First-principles data

crystal; space group; case; method; remark; γ_surf [J/m2]
(2 0 1)-oriented o-Ni4B3 surface; -; without spin polarization; DFT (r2SCAN); -; 2.47
(11-20)-oriented NiAs-type manganese monoantimonide surface; -; -; DFT (r2SCAN); -; 0.92
(10-10)-oriented Zr2TlN surface; P63/mmc; -; DFT (r2SCAN); -; 1.38
(0001)-oriented KSbTeO6 surface; P-6c2; -; r²SCAN+rVV10; -; 0.44
(1 0 2)-oriented CdGa2GeN4 surface; I-42m; -; DFT (r2SCAN); -; 1.76
(11-23)-oriented MnZrO3 surface; R3c; -; DFT (r2SCAN); may be polar; 1.52
Y5Ge2O12; C2/m; (310) surface; DFT (r2SCAN); -; 1.09
La2Pd4Ga3; Cmce; (130) surface; DFT (r2SCAN); -; 1.07
(1 1 6)-oriented CuHgTe2 surface; I-42d; -; DFT (r2SCAN); -; 0.28
(2 1 1)-oriented TiWTc2 surface; Fm-3m; -; DFT (r2SCAN); -; 3.40
(1 2 3)-oriented Lu3Os2Ga9 surface; Immm; -; DFT (r2SCAN); -; 1.37
Pb2GeO4; P42/mbc; (101) surface; r²SCAN+rVV10; perhaps lowered by a distortion; 0.60
SmVO4; I41/a; (114) surface; DFT (r2SCAN); -; 1.00
ZnSnBiAs; R3m; (02-21) surface; r²SCAN+rVV10; perhaps lowered by a distortion; 0.54
(1 0 0)-oriented Y11Ir4Tl9 surface; Cmmm; -; DFT (r2SCAN); -; 1.02
(30-31)-oriented Hf3Cu4Si2 surface; P-62m; -; DFT (PBEsol); -; 2.34
(1 3 1)-oriented BaCuSb2 surface; Cmcm; -; r²SCAN+rVV10; -; 0.54
(0 0 1)-oriented CaAl2Se4 surface; Fddd; -; DFT (r2SCAN); -; 0.38
(0 1 1)-oriented CsCuSe4 surface; P212121; -; r²SCAN+rVV10; -; 0.27
CsNd2CuSe4; Cmcm; (131) surface; DFT (r2SCAN); -; 0.46
(01-12)-oriented Gd15Cu16ScO48 surface; R3; -; DFT (r2SCAN); perhaps lowered by a distortion; 1.44
Sr4PI5; C2/m; (001) surface; DFT (r2SCAN); -; 0.15
K(HF)(H2PO4); P21/c; (101) surface; DFT (r2SCAN); -; 0.21
(10-10)-oriented Ca3Pd2 surface; R-3; -; r²SCAN+rVV10; -; 0.87
(1 0 0)-oriented YSc7In8Se16 surface; C2/m; -; DFT (r2SCAN); -; 0.36
(0 1 0)-oriented LiCd2InS4 surface; Cm; -; DFT (r2SCAN); -; 0.46
(1 1 0)-oriented MgCd2Te2S surface; Cmc21; -; r²SCAN+rVV10; -; 0.41
La12Ni6Ga; Im-3; (110) surface, no spin; DFT (r2SCAN); -; 0.85
(1 1 0)-oriented BaCu4S4 surface; I4/m; -; DFT (r2SCAN); -; 0.46
(1 1 0)-oriented CaAu2In surface; Fm-3m; -; r²SCAN+rVV10; -; 0.89
(1 0 0)-oriented Fe8TaO4(PO4)7 surface; P1; -; r²SCAN+U; -; 0.49
(3 3 1)-oriented Heusler Ni2VAl surface; -; without spin polarization; DFT (PBEsol); -; 2.31